Simulation summary

compound  case  method  remark  result
N on O's site near the interface of SiO2 on Si(001)  a-SiO2 side, 0.5 Å from interface 2, site with 2 Si nearest neighbors  DFT (r2SCAN)  one site in one model; one charge is only metastable; includes a wider rearrangement of the stack; the same calculation in HSE06 missed its lab check  ε(+1/0) − E_VBM, Si -1.32 eV
interstitial Si near the interface of HfO2/SiO2 on Si(001)  1.3 Å into the amorphous HfO2 from interface 2, the first interface of SiO2 with HfO2, bonded to 1 Hf + 3 O at charge +2, bonded to 3 O + 1 Si at charge 0  hybrid DFT (HSE06)  one site in one model; one charge is only metastable; includes a wider rearrangement of the stack; its depth differs with its charge; this method missed its lab check  ε(+1/0) − E_VBM, Si 1.20 eV; E_c − E(+1/0), Si -0.07 eV; +1/0 trap level above the valence band edge of amorphous SiO2 4.70 eV; trap level (+1/0) below E_C of a-SiO2 2.77 eV; +1/0 trap level above the valence band edge of amorphous HfO2 4.39 eV; trap level (+1/0) below E_C of a-HfO2 1.16 eV
N on Si's site with added H near the interface of Si4O5N2 on Si(001)  2.1 Å into the Si from interface 1  TASK  one site in one model; one charge is only metastable; the passivant doesn't stay bonded at the defect; includes a wider rearrangement of the stack; its depth differs with its charge; the same calculation in HSE06 missed its lab check  ε(+2/+1) − E_VBM, Si -0.36 eV; ε(+2/0) − E_VBM, Si -0.74 eV; ε(0/-2) − E_VBM, Si 1.97 eV